First-principles data

Crystal  Theory  Remark  Result
one Al adatom at the triangular-microfaceted B step of the Cu(111) surface  transition-state theory on RPBE with r2SCAN+rVV10's prefactor  the same calculation in r2SCAN+rVV10 missed its lab check on barriers; the adatom is metastable, as it's lower once it enters or rearranges the surface; only a scale, as the barrier is under 3 kT  terrace diffusion hop rate per path at 25 °C 6e+11 s⁻¹; terrace diffusion hop rate per path at 100 °C 8e+11 s⁻¹; terrace diffusion hop rate per path at 250 °C 1.1e+12 s⁻¹; terrace diffusion hop rate per path at 400 °C 1.4e+12 s⁻¹
one Cu adatom at the triangular-microfaceted B step of the Ru(0001) surface  transition-state theory on r2SCAN+rVV10 with PBEsol's prefactor  this method missed its lab check on barriers; the slab's magnetism may be an artefact; only a scale, as the barrier is under 3 kT  terrace diffusion hop rate per path at 250 °C 1.2e+11 s⁻¹; terrace diffusion hop rate per path at 400 °C 2.2e+11 s⁻¹
one adsorbed Rh atom at a B-type step (triangular microfacet) of Rh(111) with an alternating Rh–Co step edge  transition-state theory on r2SCAN+rVV10 with PBEsol's prefactor  this method missed its lab check on barriers; the added element's arrangement is assumed  terrace diffusion hop rate per path at 25 °C 1.2e+09 s⁻¹; terrace diffusion hop rate per path at 100 °C 5.3e+09 s⁻¹; terrace diffusion hop rate per path at 250 °C 3e+10 s⁻¹; terrace diffusion hop rate per path at 400 °C 7.8e+10 s⁻¹
single Ir adatom at a B-type step on Ir(111)  transition-state theory on r2SCAN+rVV10  this method missed its lab check on barriers  terrace diffusion hop rate per path at 25 °C 1.7e+06 s⁻¹; terrace diffusion hop rate per path at 100 °C 2.9e+07 s⁻¹; terrace diffusion hop rate per path at 250 °C 7.4e+08 s⁻¹; terrace diffusion hop rate per path at 400 °C 4.5e+09 s⁻¹